Simulation summary

* Sn3Ta2Se10 (P-1), neutral vacant selenium site (VSe) (site 2 of 5), supercell size: 30 atoms: r²SCAN+D3(BJ) (remark: doubtful: the average over energy may be far from the value at the Fermi level itself, and can even change the other way) electronic DOS in a window of about ±0.4 eV centered on the Fermi energy 0.204 states/eV per atom
* gamma-molybdenum monocarbide, tin-for-molybdenum substitution (SnMo), 1-in-18 replacement: vdW-DF3-opt2 electronic DOS in a window of about ±0.4 eV centered on the Fermi energy 0.300 states/eV per atom
* Nb4Si3 (I4/mmm): optB88-vdW electronic DOS in a window of about ±0.4 eV centered on the Fermi energy 0.542 states/eV per atom
* In3La9C2 (P-3m1): DFT-HSE06 electronic DOS in a window of about ±0.4 eV centered on the Fermi energy 0.596 states/eV per atom
* CoW (P63/mmc), nickel-for-cobalt substitution (NiCo), 1-in-18 replacement: rev-vdW-DF2 electronic DOS in a window of about ±0.4 eV centered on the Fermi energy 0.954 states/eV per atom
* IrRu2Hf3 (P4/mmm): DFT-PBEsol electronic DOS in a window of about ±0.4 eV centered on the Fermi energy 0.562 states/eV per atom
* Au5Ba2As3 (P-4m2), neutral krypton interstitial defect (Kr_i), supercell size: 30 atoms: DFT-HSE06 electronic DOS in a window of about ±0.4 eV centered on the Fermi energy 0.232 states/eV per atom
* Pt3TaSe6Te2 (P3m1), vanadium-for-platinum substitution (site 1 of 3), 1-in-9 replacement: r²SCAN+D3(BJ) (remark: doubtful: the cells may be in different spin or electronic states, so their differences needn't come from the stated change) electronic DOS in a window of about ±0.4 eV centered on the Fermi energy 0.361 states/eV per atom
* GaPd2SrSi (P4/nmm), neutral vacant silicon site (VSi), supercell size: 40 atoms: r²SCAN+SOC electronic DOS in a window of about ±0.4 eV centered on the Fermi energy 0.490 states/eV per atom
* Ga9Zn2Ca3 (C2/m), zirconium-for-calcium substitution (ZrCa) (12-fold site), 1-in-6 replacement: DFT-r2SCAN electronic DOS in a window of about ±0.4 eV centered on the Fermi energy 0.298 states/eV per atom
* In4Sb3Se (I-42m): DFT-r2SCAN electronic DOS in a window of about ±0.4 eV centered on the Fermi energy 0.290 states/eV per atom
* Pd4La2As3Te (P-4m2), neutral vacant arsenic site (VAs) (5-fold site), supercell size: 30 atoms: HISS electronic DOS in a window of about ±0.4 eV centered on the Fermi energy 0.370 states/eV per atom